First-principles data

formula & space group & system & functional & result \\
\hline
GaInNa2H4 & #38 & uniaxially strained by +2.4% along [001] & r2SCAN meta-GGA & energy relative to the unstrained cell 1.099 meV/atom; uniaxial stress, positive in tension 0.904 GPa \\
monoclinic BiBa2SbO6 & - & uniaxially strained by +3% along [100] & r²SCAN+D3(BJ)-ATM+SOC & energy relative to the unstrained cell 7.047 meV/atom; uniaxial stress, positive in tension 4.737 GPa \\
SnHgCu2Se3Te & #8 & ε_biax = -1% in the (010) plane & HSE06 hybrid DFT & energy relative to the unstrained cell 1.586 meV/atom; mean in-plane stress, positive in tension -0.971 GPa \\
Sn4SrSe5 & #71 & uniaxially strained by -3% along [010], zero transverse strain & r2SCAN meta-GGA & energy relative to the unstrained cell 11.52 meV/atom; uniaxial stress, positive in tension -4.646 GPa \\
LiNaTeO4 & #82 & uniaxially strained by +2.4% along [110] & r2SCAN meta-GGA & energy relative to the unstrained cell 0.618 meV/atom; uniaxial stress, positive in tension 0.529 GPa \\
Al2In3As3Sb2 & #160 & ε_biax = +3% in the (10-10) plane & r²SCAN+SOC & energy relative to the unstrained cell 16.70 meV/atom; mean in-plane stress, positive in tension 3.006 GPa \\
V2B3 & #63 & uniaxially strained by +2% along [100] & PET-OMat-S (machine-learned potential) & energy relative to the unstrained cell 4.374 meV/atom; uniaxial stress, positive in tension 7.627 GPa \\
InCu2Mg3 & #123 & under biaxial strain of +1.5% in the (001) plane, other dimensions fixed & PET-MAD-S 1.6 (machine-learned potential) & energy relative to the unstrained cell 3.203 meV/atom; mean in-plane stress, positive in tension 1.886 GPa \\